formula & system & method & remark & IP_ad [eV] & adiabatic EA with the anion optimized to a complex of weakly interacting fragments [eV] & vertical detachment energy of the anion (weakly bound fragments) [eV] \\
\hline
gaseous NH2Br & name: bromoamine & B2GP-PLYP-D3(BJ)//ωB97X-D3(BJ) & not checked against measurements & 9.32 & 1.58 & 3.67 \\